| formula | space group | experimental value | theory | shear modulus G [GPa] | modulus of elasticity [GPa] | transverse contraction ratio | mass per unit volume [g cm⁻³] | bulk modulus under hydrostatic loading [GPa] | universal anisotropy index A^U |
|---|---|---|---|---|---|---|---|---|---|
| Ti5AuSb3 | P63/mcm, No. 193 | - | r2SCAN meta-GGA | 68.5 | 174 | 0.27 | 8.07 | 128 | 0.16 |
| C7H6CuN4 | Cmcm, No. 63 | - | r²SCAN+rVV10 | 9.4 | 25.1 | 0.34 | 1.84 | 21.4 | 4.4 |
| Mg3TiPt4 | P4/mmm | - | r2SCAN meta-GGA | 66.1 | 172 | 0.30 | 12.1 | 145 | 0.73 |
| CaY2Te4 | P2/m | - | r²SCAN+rVV10 | 24.5 | 60.2 | 0.23 | 5.06 | 36.3 | 0.60 |
| BaH2 | P63/mmc, No. 194 | BaH2 (Pnma): density = 4.21 g/cm³ (273 K, printed as specific gravity) | r2SCAN meta-GGA | 20.9 | 51.9 | 0.24 | 4.52 | 31.4 | 0.37 |
| Y5Mg4Al4 | I4/m, No. 87 | - | r2SCAN meta-GGA | 25.9 | 67.3 | 0.30 | 3.33 | 56.2 | 5.7 |
| LaNiRhGa | R3m | - | r2SCAN meta-GGA | 29.3 | 79.1 | 0.35 | 8.01 | 86.0 | 1.0 |
| NiRh2Ir8 | C2/m, No. 12 | - | r2SCAN meta-GGA | 198 | 498 | 0.26 | 19.7 | 342 | 0.24 |
| TmNi4P2 | P42/mnm, No. 136 | - | r2SCAN meta-GGA | 84.8 | 221 | 0.30 | 8.85 | 188 | 0.20 |
| K3GeTe3 | C2/c, No. 15 | - | r²SCAN+rVV10 | 9.8 | 23.6 | 0.20 | 3.70 | 12.6 | 0.84 |
| LaAu3 | P63/mmc, No. 194 | - | r2SCAN meta-GGA | 23.8 | 65.3 | 0.37 | 13.3 | 77.0 | 1.1 |
| Zr2PtAl3 | R-3m, No. 166 | - | r2SCAN meta-GGA | 93.8 | 232 | 0.24 | 7.36 | 146 | 0.01 |
| V5Mo2Ir | I4/mmm, No. 139 | - | r2SCAN meta-GGA | 106 | 279 | 0.31 | 9.62 | 248 | 0.47 |
| MnNbVO6 | Cm, No. 8 | - | r²SCAN+U | 50.5 | 131 | 0.30 | 4.55 | 103 | 0.64 |
| Mg15Zn | P-6m2 | - | r2SCAN meta-GGA | 23.7 | 59.6 | 0.26 | 2.04 | 40.9 | 0.10 |
| ordered Sr0.5Ca0.5Mg2 | F-43m, No. 216 | - | r2SCAN meta-GGA | 19.1 | 47.0 | 0.23 | 2.08 | 29.1 | 0.58 |
| SrAl2S4 | Cccm, No. 66 | - | r2SCAN meta-GGA | 25.2 | 62.5 | 0.24 | 2.70 | 38.5 | 0.59 |
| C2H8Li2N10O3 | P-1, No. 2 | - | r²SCAN+rVV10 | 12.3 | 32.5 | 0.32 | 1.73 | 26.8 | 2.0 |
| CAs2O5 | P1, No. 1 | - | r²SCAN+rVV10 | 18.6 | 46.3 | 0.24 | 3.60 | 22.2 | 4.2 |
| Ta3S4 | C2/m, No. 12 | - | r2SCAN meta-GGA | 72.4 | 182 | 0.25 | 9.13 | 121 | 0.50 |
| Ba2CuZnO2Se2 | P3m1, No. 156 | - | r2SCAN meta-GGA | 22.7 | 59.9 | 0.32 | 5.45 | 54.7 | 0.08 |
| Na5Tb4Si4O16F | I-4, No. 82 | - | r2SCAN meta-GGA | 54.1 | 141 | 0.30 | 5.20 | 117 | 0.11 |
| Ga4Al2O9 | P-3c1, No. 165 | - | r2SCAN meta-GGA | 119 | 308 | 0.29 | 5.70 | 241 | 0.29 |
| CuScHfSe4 | Imma | - | r2SCAN meta-GGA | 30.8 | 80.8 | 0.31 | 6.19 | 72.4 | 0.32 |
| V7Au | I4/mmm, No. 139 | - | r2SCAN meta-GGA | 70.1 | 186 | 0.32 | 8.42 | 176 | 0.11 |
| Ga2Se2S | Cc | - | r2SCAN meta-GGA | 22.5 | 55.2 | 0.23 | 4.49 | 31.9 | 0.45 |
| Mg6ZnAl | P-6m2, No. 187 | - | r2SCAN meta-GGA | 22.1 | 57.5 | 0.30 | 2.46 | 47.8 | 0.18 |
| MgMnPdAu | F-43m, No. 216 | - | r2SCAN meta-GGA | 36.0 | 97.7 | 0.36 | 9.86 | 114 | 4.9 |
| Zr2Fe2Ni5 | C2/m, No. 12 | - | r2SCAN meta-GGA | 67.5 | 180 | 0.33 | 8.28 | 176 | 2.2 |
| KHoS2 | R-3m, No. 166 | - | r²SCAN+rVV10 | 33.4 | 82.2 | 0.23 | 4.43 | 50.8 | 0.53 |
| La2Ni3PdSi4 | P-4m2, No. 115 | - | r2SCAN meta-GGA | 62.8 | 162 | 0.29 | 6.73 | 129 | 0.74 |
| Rh7Si | Fm-3m | - | r2SCAN meta-GGA | 143 | 365 | 0.28 | 11.5 | 274 | 0.42 |